DFT results

Crystal & Symmetry & System & Method & Remark & Result \\
\hline
hexagonal gallium(III) nitride & - & vacancy-Fe pair (Va(Ga)–Fe(Ga)), overall spin moment 5 μB when the defect charge is -1, 6 μB when it is -2 & hybrid DFT (HSE06) & may be a broken-symmetry spin state; the spin is unsure; from an extrapolated curve; such barriers missed their lab check, and real ones can be far lower & classical h⁺ capture barrier (CCD curve crossing, q_initial = -2) 1.16 eV \\
Zr(N(CH3)2)4 + CH3 → Zr(CH3NCH2)(N(CH3)2)3 + CH4 (gas-phase abstraction) & - & - & transition-state theory with Eckart tunneling on PBE0-D3(BJ)//ωB97X-D3(BJ) & not checked against measurements & base-10 logarithm of the limiting high-pressure rate constant k∞ in cm³ molecule⁻¹ s⁻¹ at 100 °C -14.6; base-10 logarithm of the limiting high-pressure rate constant k∞ in cm³ molecule⁻¹ s⁻¹ at 200 °C -14.3; base-10 logarithm of the limiting high-pressure rate constant k∞ in cm³ molecule⁻¹ s⁻¹ at 300 °C -14.0; base-10 logarithm of the limiting high-pressure rate constant k∞ in cm³ molecule⁻¹ s⁻¹ at 400 °C -13.7 \\
a 6-atom In cluster on bare Si(100), with buckled dimers (p(2×2)) & - & unreacted with the surface & DFT (PBEsol) & the same calculation in r2SCAN+rVV10 missed its lab check; the flat form isn't level & relative energy of the upright or heaped isomer with respect to the flat-lying isomer 1.15 eV \\
reaction Ru(chd)(CO)3* → Ru(cyclo[CH2CHCHCHCHCH])(CO)3* + H* on Ru/Si-terminated CsCl-type RuSi(110) & - & chd: 1,3-cyclohexadiene & RPBE//rev-vdW-DF2 & this method puts whole depositions too far uphill; an adsorbate's ring lies on the surface, and has nearly left its metal & reaction energy relative to isolated adsorbed species, without coadsorbate interactions 0.67 eV \\
Al(CH3)2Cl on Al/Ni-terminated NiAl(110) with 1.2 iPr-amd nm⁻² preadsorbed & - & 1.64 nm² cell, iPr-amd: N,N'-diisopropylacetamidinate & optB88-vdW//rev-vdW-DF2 & the same calculation in rev-vdW-DF2 missed its lab check on clean surfaces; the clean surface's cell may differ in width & change in E_ads with respect to the pristine surface (positive = less strongly bound) 0.27 eV \\
N2H4* dissociation to 2 NH2* on the Mo(321) surface covered with 3.0 (CH3)3CN per nm² & - & in-plane cell area 1.67 nm² & rev-vdW-DF2 & this method missed its lab check on clean surfaces' barriers; the layer has a lower arrangement that the search missed; the layer rearranges into a higher form than its reference, and a lower one may exist; the search may have missed a lower arrangement of the layer & forward barrier Ea,fwd, referenced to the adsorbed reactant 0.22 eV; reverse activation energy relative to the separately adsorbed products 3.55 eV \\
Ga vacancy near the interface of an Al2SiO5 layer on a GaN(0001) substrate & - & GaN (0001) Ga-face against Al2SiO5, interface 1, 6.1 Å into GaN, site bonded to 4 N & hybrid DFT (HSE06) & one site in one model; this method missed its lab check & one third of the trace of the 14N hyperfine tensor A, atom with the most spin, charge state -2 37.0 MHz \\
the reaction cyclo[CCH2CHCHCHCHCH2CH]* → cyclo[CCCH2CHCHCHCHCH2]* + H* on Al/Cu-terminated θ-CuAl2(101) & - & - & rev-vdW-DF2 & - & transition-state C–H bond length for the bond being broken 1.57 Å; magnitude of the imaginary frequency at the transition state in the rigid-slab approximation 1149 cm^-1; net Bader charge on the adsorbate in the activated complex -1.41 e; E_ZPE(TS) − E_ZPE(IS) -0.17 eV \\
orthorhombic Si2CN4 (silicon carbodiimide nitride) & Aea2 & Ti interstitial defect (Ti(i)) & hybrid DFT (HSE06) & - & nearest-neighbour Ti–N distance, charge state +3 2.10 Å; nearest-neighbour Ti–N distance, charge state +2 2.19 Å; nearest-neighbour Ti–N distance, charge state +1 2.02 Å; nearest-neighbour Ti–N distance, charge state 0 2.02 Å; nearest-neighbour Ti–N distance, charge state -1 2.08 Å; nearest-neighbour Ti–C distance, charge state -2 2.03 Å \\
the reaction Ni(iPr-amd)2* → Ni(CH3CH(CH3)NC(CH2)NCH(CH3)CH3)(iPr-amd)* + H* on Ni/Si-terminated NiSi(111) precovered with 7.8 Ni per nm² & - & 1.54 nm² cell, iPr-amd: N,N'-diisopropylacetamidinate & optB88-vdW//rev-vdW-DF2 & the same calculation in rev-vdW-DF2 missed its lab check on clean surfaces' barriers; the surface itself rearranges; close to its periodic image, so may depend on the cell's size; the clean surface was searched harder than the layer; it binds differently on the clean surface & ΔΔE_TS (covered − clean, each vs. gas phase) -1.17 eV \\
cubic Rh (metallic rhodium) & Fm-3m & cleavage along a (111) plane decorated with H interstitials, H areal density 8.0 nm⁻², i.e. 1 per 2 in-plane primitive cells, uncharged cell, interlayer spacing 2.19 Å at the cut & DFT (r2SCAN) & - & traction at a rigid opening displacement of 0.25 Å 25.0 GPa; traction at a rigid opening displacement of 0.45 Å 29.0 GPa; traction at a rigid opening displacement of 0.65 Å 27.2 GPa; traction at a rigid opening displacement of 0.9 Å 21.9 GPa; traction at a rigid opening displacement of 1.4 Å 11.5 GPa; traction at a rigid opening displacement of 2.2 Å 3.55 GPa \\
gas-phase oxygen transfer Rh(C2H4)2(acac) + N2O → RhO(C2H4)2(acac) + N2 & - & acac: acetylacetonate & ωB97X-D3(BJ) & - & entropy of activation at 298 K and 1 bar relative to the separated reactants on the triplet path -123.4 J/(mol K); change in zero-point energy on going from the free reactants to the triplet transition state -7.9 kJ mol⁻¹ \\
(010) surface of fluorinated β-Ga2O3, 11.6 F atoms/nm² & - & ligand transfer F* + SiH2Cl2 → Cl* + SiH2FCl, which hands Cl to a top Ga atom (originally bonded to 3 F and 2 O), surface area of 1.37 nm² per cell & r²SCAN+rVV10 & not checked against measurements; the ligand ends on another atom; the surface is metastable, as it has a lower form & E_rxn, isolated reactants to isolated products -0.78 eV; E_des of the gaseous product 0.17 eV \\
gas-phase ion-pair formation e⁻ + Sb(NEtMe)2(OH) → Sb(NEtMe)2⁺ + OH⁻ + e⁻ & - & - & PBE0-D3(BJ)//ωB97X-D3(BJ) & not checked against measurements & thermodynamic threshold (T = 0 K) 7.83 eV \\
single Sb atom adsorbed at an A-type, square-microfaceted step of Cu(111) & - & - & transition-state theory on RPBE with r²SCAN+rVV10's prefactor & the same calculation in r2SCAN+rVV10 missed its lab check on barriers; the prefactor is assumed, and may be tenfold off & kex,down per path (T = 25 °C) 2e+10 s⁻¹; kex,down per path (T = 100 °C) 5e+10 s⁻¹ \\
clean Ge(111)-(2×2) with adatoms & - & reaction SiHCl3(g) → SiCl3* + H* (dissociative adsorption; SiCl3 goes to the Ge rest atom and H to the Ge adatom) at an adatom and the nearest rest atom (bare Ge and bare Ge), A = 1.66 nm² per surface cell & rev-vdW-DF2//r²SCAN+rVV10 & r2SCAN+rVV10 missed its lab check on barriers & ΔE‡ (from the adsorbed state) 0.61 eV; apparent activation energy (TS relative to the separated reactants) 0.22 eV; activation energy of the reverse reaction 0.40 eV; overall energy barrier (largest rise from any state to a later one) 0.61 eV \\
reaction TiF2* → TiF* + F* on Al-terminated γ-TiAl(110) precovered with 17.5 Al per nm² & - & in-plane cell area 1.37 nm² & optB88-vdW//rev-vdW-DF2 & this method puts whole depositions too far uphill & reaction energy relative to isolated adsorbed species, without coadsorbate interactions 0.08 eV \\
amorphous InGaZnO4 generated with a cooling rate of 3 K/ps & - & O atom (bonded to 1 In, 1 Ga and 1 Zn; 2.58 Å from the defect) at interstitial H (charge -1; as H on metal; nearest metals Ga at 1.8 Å, In at 1.9 Å, Ga at 2.6 Å, In at 2.8 Å and Zn at 3.5 Å) & LAK on r²SCAN geometries & such values missed their lab check; a learned potential made the glass; usually not the lowest form at this charge; includes a lasting rearrangement of the glass & ¹⁷O quadrupolar coupling constant C_Q 4.41 MHz \\
cassiterite (stannic oxide) & - & Tc substitutional on Sn (Tc(Sn)), overall spin moment 1 μB when the defect charge is +2, 2 μB when it is +1 & DFT (r2SCAN) & such energies were too low in their lab check & vertical emission energy for radiative capture of an electron by the defect in charge state +2 0.78 eV; vertical valence-band-to-defect transition energy, initial charge +2 0.99 eV \\
Σ9 (221) symmetric tilt boundary about [1-10] in fcc Al, with Ga on an Al site & - & 1 Ga/(0.48 nm² GB), tension ⊥ GB, T = 0 K, fixed lateral cell, 80-site bicrystal, min. width 5.6 Å, GB–GB distance 14 Å, ε vs. clean bicrystal length, tension > 0 & DFT (r2SCAN) & - & normal stress at 0% elongation 0.0 GPa; normal stress at 3% elongation 3.3 GPa; normal stress at 6% elongation 5.6 GPa; normal stress at 9% elongation 7.5 GPa; normal stress at 12% elongation 8.5 GPa \\
cubic ordered Ga0.75Al0.25P & P-43m & Ag interstitial defect (Ag(i)), ordered phase of the alloy & hybrid DFT (HSE06) & a lower state may be missing; less sure for a partly filled d or f shell; this method missed its lab check & (+/−) transition level above the valence band 1.94 eV; (+/−) transition level below the conduction band 0.35 eV \\
amorphous Ga-Zn oxide (Ga:Zn = 2:1) & - & Zn atom (bonded to 4 O; 3.82 Å from the defect) at an O vacancy holding one H (charge +1; as H on metal; the missing O was bonded to 2 Ga and 2 Zn; nearest metals Zn at 1.9 Å, Ga at 1.9 Å, Zn at 2.4 Å, Ga at 2.4 Å and Zn at 3.4 Å) & HSE06 on r²SCAN geometries & such values missed their lab check; a learned potential made the glass & ⁶⁷Zn quadrupolar coupling constant C_Q 26.2 MHz \\
amorphous indium gallium zinc oxide with an atomic ratio of In:Ga:Zn = 2:1:3 & - & O atom (bonded to 4 In; 3.20 Å from the defect) at an O vacancy (charge +2; the missing O was bonded to 3 In and 1 Zn; nearest metals Zn at 2.1 Å, In at 2.2 Å, In at 2.4 Å, In at 2.6 Å and In at 3.5 Å) & DFT (r2SCAN) & not checked against measurements; a learned potential made the glass; includes a lasting rearrangement of the glass; without the cell's charged background, about 0.2 eV higher per unit of positive charge; with the core hole its sign may differ & initial-state oxygen 1s core-electron binding energy minus its mean value in the film without defects 0.56 eV; O 1s binding energy shift in the initial-state approximation, relative to the same atom without the defect 0.33 eV \\
amorphous In-Ga-O with In:Ga = 2:1 & - & In atom (neighbours O at 2.08, 2.10, 2.20 and 2.25 Å; H at 1.79 Å; nearest metal In at 3.17 Å; 1.79 Å from the defect) at interstitial H (charge -1; as H on metal; nearest metals In at 1.8 Å, In at 2.3 Å, Ga at 2.5 Å, In at 3.2 Å and Ga at 3.5 Å) & LAK on r²SCAN geometries & such values missed their lab check, which had only other elements; a learned potential made the glass; usually not the lowest form at this charge & ¹¹⁵In NMR quadrupolar coupling parameter C_Q 221 MHz; EFG tensor asymmetry 0.64 \\